Crystal & Symmetry & Functional & Result \\
\hline
CsH3PO3F & P21/c, monoclinic & r²SCAN+rVV10 & elastic stiffness constant C44 15.1 GPa; elastic stiffness constant C55 11.2 GPa; elastic stiffness constant C66 9.4 GPa; elastic stiffness constant C15 5.3 GPa; elastic stiffness constant C25 1.9 GPa; elastic stiffness constant C35 5.9 GPa \\
BaGeS3 & P21/c, monoclinic & r²SCAN+rVV10 & elastic stiffness constant C11 47.5 GPa; elastic stiffness constant C12 22.1 GPa; elastic stiffness constant C13 21.7 GPa; elastic stiffness constant C22 41.7 GPa; elastic stiffness constant C23 28.6 GPa; elastic stiffness constant C33 57.2 GPa \\
Ca8PtIn2 & C2/m, monoclinic & r2SCAN & elastic stiffness constant C44 19.4 GPa; elastic stiffness constant C55 12.5 GPa; elastic stiffness constant C66 21.1 GPa; elastic stiffness constant C15 -4.7 GPa; elastic stiffness constant C25 3.1 GPa; elastic stiffness constant C35 -3.1 GPa \\
Ta4ZnB & P4/mcc, tetragonal & r2SCAN & elastic stiffness constant C11 334 GPa; elastic stiffness constant C12 172 GPa; elastic stiffness constant C13 134 GPa; elastic stiffness constant C33 387 GPa; elastic stiffness constant C44 154 GPa; elastic stiffness constant C66 154 GPa \\
Ca2AgZn4Si3 & P-4m2 & r2SCAN & elastic stiffness constant C11 136 GPa; elastic stiffness constant C12 32.7 GPa; elastic stiffness constant C13 51.1 GPa; elastic stiffness constant C33 152 GPa; elastic stiffness constant C44 40.8 GPa; elastic stiffness constant C66 34.1 GPa \\
ThCF & C2/m, monoclinic & r2SCAN & elastic stiffness constant C46 6.7 GPa \\
MnNiIr2 & P4/mmm, tetragonal & r2SCAN & elastic stiffness constant C11 435 GPa; elastic stiffness constant C12 177 GPa; elastic stiffness constant C13 207 GPa; elastic stiffness constant C33 335 GPa; elastic stiffness constant C44 199 GPa; elastic stiffness constant C66 170 GPa \\
Na3VO4·3H2O & R3, rhombohedral & r2SCAN & elastic stiffness constant C11 77.4 GPa; elastic stiffness constant C12 27.1 GPa; elastic stiffness constant C13 30.0 GPa; elastic stiffness constant C33 95.8 GPa; elastic stiffness constant C44 28.4 GPa; elastic stiffness constant C14 1.9 GPa \\